* a-InGaZnO4 (low density, 4.75 g/cc), In atom (with a share of the trapped electrons; neighbours O at 2.14, 2.17, 2.19 and 2.54 Å; nearest metal Ga at 2.62 Å; 1.91 Å from the defect) at an O vacancy (charge 0; the missing O was bonded to 2 In and 1 Ga; nearest metals Ga at 1.9 Å, In at 1.9 Å, In at 2.4 Å, Zn at 3.3 Å and Zn at 3.4 Å): r2SCAN ΔSCF (remark: not checked against measurements; a learned potential made the glass; the structure isn't a minimum in HSE06) In 3d core-level shift (CLS) from the mean In binding energy in the pristine film 0.12 eV